(10-10) trigonal Pt2RhMg3 surface (P-3m1), 3.8 Å slab by r2SCAN meta-GGA (remark: doubtful) => density of states within about 0.2 eV of the Fermi energy 0.747 states/eV per atom
orthorhombic Nb2HfB4 (Immm) by PBEsol+DMFT => largest local d moment surviving at long times in the paramagnet 0.067 Bohr magnetons, largest instantaneous d-shell magnetic moment 1.682 Bohr magnetons, quasiparticle mass renormalization 1.053
Sr2MgAu4Ge3 (P-4m2), neutral Mg-on-Au antisite (site 3 of 3), 30-atom cell by DFT (PBEsol) => density of states within about 0.4 eV of the Fermi energy 0.407 states/eV per atom
(100) monoclinic BiPd4Pt surface (C2/m), 9.3 Å slab by r2SCAN meta-GGA => surface energy per unit area 1.08 J m-2